DFT (r2SCAN) gives an H atom (neighbours Ga at 1.69 Å (which has 3 O), Zn at 1.71 Å (3 O); nearest O at 2.73 and 2.81 Å) at an O vacancy holding one H (charge 0; as H on metal; the missing O was bonded to 2 Ga and 1 Zn; nearest metals Zn at 1.6 Å, Ga at 1.8 Å, Zn at 3.0 Å, Ga at 3.0 Å and Zn at 3.4 Å) in a-GaZnO (Ga:Zn = 1:2) (remark: not checked against measurements; a learned potential made the glass; this form is never the stable one in HSE06) a ¹H a_iso of 2.1 MHz, a weakest principal hyperfine coupling to the hydrogen-1 nucleus of 1.3 MHz, a ¹H A-tensor principal value (middle by absolute value) of 1.7 MHz and a largest-magnitude principal value of the ¹H hyperfine tensor of 3.5 MHz.